AlTi (space group P4/mmm), L1_0, loaded in hydrostatic tension, σ<sub>11</sub> = σ<sub>22</sub> = σ<sub>33</sub> | r²SCAN (remark: run without spin, though a magnetic state lies lower at the highest stress) | stress under hydrostatic tension at 12% mean linear strain 20.7 GPa | stress under hydrostatic tension at 14% mean linear strain 21.4 GPa | stress under hydrostatic tension at 16% mean linear strain 21.6 GPa | stress under hydrostatic tension at 18% mean linear strain 21.5 GPa | stress under hydrostatic tension at 20% mean linear strain 21.1 GPa